formula & case & method & remark & Mn contribution to the conduction band minimum [%] & CBM spin splitting (minority − majority) [eV] \\
\hline
β-Ga$_2$O$_3$:Mn (C2/m) with [Mn] = 1.6×10²¹ cm⁻³ (4.17% of the Ga sites) & periodic array of neutral dopants, site beside 6 O, at the undoped r2SCAN lattice, site symmetry m, no spin-orbit coupling & LAK on r2SCAN geometries & not checked against measurements; another form is close in energy, and other methods may prefer it & 1.1 & 0.014 \\